monoclinic ordered Sc$_{0.375}$In$_{0.25}$Al$_{0.375}$N (Cm, #8), Cm order with 67% unlike pairs
functional: PET-OMAD-S+D3(BJ) (machine-learned potential)
lowest zone-centre optic mode frequency (negative when imaginary): 11.93 cm^-1

Cu3Au-type NiPt$_3$
functional: DFT (LDA)
lowest zone-centre optic mode frequency (negative when imaginary): 125.7 cm^-1

rhombohedral TiV (R-3m, #166)
functional: MEAM (force field)
lowest zone-centre optic mode frequency (negative when imaginary): 155.9 cm^-1

zinc-blende InAs (F-43m), +1.5% uniaxial strain along [111]
functional: DFT-PBEsol
lowest zone-centre optic mode frequency (negative when imaginary): 205.4 cm^-1